Computed values

r²SCAN predicts that monoclinic WO<sub>2</sub> (P2<sub>1</sub>/c) has a bulk modulus B of 301 GPa.
r2SCAN+rVV10 predicts that RbSbO<sub>3</sub> (R-3) has a bulk modulus B of 76 GPa.
r²SCAN gives GdNiAs (P6<sub>3</sub>/mmc) a bulk modulus B of 113 GPa.
r²SCAN gives NiGaO(PO<sub>4</sub>) (C2/m) a bulk modulus B of 97 GPa.
r²SCAN predicts that CuRhF<sub>6</sub> (R-3) has a bulk modulus B of 55 GPa.
r²SCAN gives MgPtAu<sub>4</sub> (P-6) a bulk modulus B of 149 GPa.
r²SCAN predicts that Cr<sub>2</sub>NiB<sub>2</sub> (Immm) has a bulk modulus B of 216 GPa.
r²SCAN predicts that NaClF2 (P3121) has a bulk modulus B of 24 GPa.